DFT results

[harmonic transition-state theory on RPBE//rev-vdW-DF2] the reaction Rh(C2H4)2(Cp)* → Rh(C2H4)(Cp)* + C2H4* on Rh(111) (remark: an adsorbate's ring lies on the surface, and has nearly left its metal; a lower path, on which other bonds change too, may exist): log10 of the backward rate constant in site⁻¹ s⁻¹ at 300 °C and unit coverages = -6.4